HSE06 on r2SCAN geometries run on low-density amorphous structure of InGaZnO4 at 4.75 grams per cubic centimetre, O atom (bonded to 2 In and 1 Ga; 3.06 Å from the defect) at an O vacancy holding one H (charge -1; as H on metal; the missing O was bonded to 1 In, 2 Ga and 1 Zn; nearest metals Ga at 1.9 Å, Ga at 2.2 Å, In at 2.3 Å, Ga at 2.9 Å and Zn at 3.0 Å) (remark: such values missed their lab check; a learned potential made the glass; metals trap two of the electrons, and in HSE06 such forms are almost never as stable as charge +1) finished: ¹⁷O quadrupole coupling constant (C_Q) = 6.51 MHz